DFT results

WMoO6 (Pm), sheet, 2 layers by PBE0@PBE => calculated smallest direct gap 3.987 eV
indium iodide InI (Cmcm), 2D slab, 3 layers by rev-vdW-DF2 => cleavage energy 0.4 J/m2
CoZnAsBr (R3m) by MACE-MPA-0 (machine-learned potential) (remark: doubtful: it relaxed to a cell whose proportions differ from the given one's by over 8%) => volume 22 Å³/atom
Ge, (1 1 1) surface plane, 16.6 Å film, hydrogen-capped by PBEsol => ionization energy 4.4 eV
intermetallic MnFe (Pm-3m), (1 1 0) surface plane, 5.9 Å film by rSCAN (remark: doubtful) => work function 4.8 eV
Hf3Zr2N5 (C2/m), neutral N interstitial, 30-atom cell by r2SCAN => density of states within about 0.4 eV of the Fermi level 0.251 states/eV per atom
ordered Cd0.25Hg0.75Se (P-42m), Mg_Hg (site 2 of 2), under -0.5% of biaxial strain in the (001) plane, 1 in 12 by PBEsol => lattice constant a 6.102 Å, lattice constant c 6.143 Å, mean distance from the doped site to its 4 nearest neighbours 2.583 Å, change in volume per atom -0.571 %
hcp La, (0001) surface plane, 8.9 Å film by LDA => calculated band gap 0.0 eV; vs experiment: bulk La (fcc, Fm-3m): band gap = 0 eV (a metal, no gap)
orthorhombic perovskite CaZrO3, (1 0 0) surface plane, 11.6 Å film by PBE => electron affinity 2.2 eV
ordered Si0.5Ge0.375Sn0.125 (Pm) by LDA => calculated gap between filled and empty levels 0.000 eV
ordered Sn0.25Si0.75C (P3m1), neutral V_Sn, 32-atom cell by r2SCAN (remark: doubtful: the moment doesn't fit the electron count, so bands are partly filled on this k-mesh) => net spin moment of the cell 1.125 μB, largest spin moment on one atom 0.381 μB
Ag (Fm-3m), (001) surface, 14.2 Å film by MEAM (force field) => surface energy 1.0 J/m2; vs experiment: Ag (Fm-3m): mean surface energy = 1.12 J/m² (at the melting point)
bcc Rb by optB88-vdW => density of states within about 0.4 eV of the Fermi level 0.778 states/eV per atom, Drude plasma energy (mean over directions) 4.285 eV, resistivity times mean free path, ρλ (mean over directions) 21.56 10⁻¹⁶ Ω m²; vs experiment: plasma energy = 3.65 eV (from optical plasma edge, core polarisation neglected)
intermetallic AuCuSn8 (C222) by PBEsol => formation energy -0.1 eV/atom
Sr2ZrTiO6 (P4/mmm) by LDA => formation energy -3.6 eV/atom
ordered Mg0.75Hg0.25O (Cmmm), neutral Hg_Mg (site 1 of 2), 32-atom cell, from the pure elements by SevenNet-0 (machine-learned potential) => formation energy 5.0 eV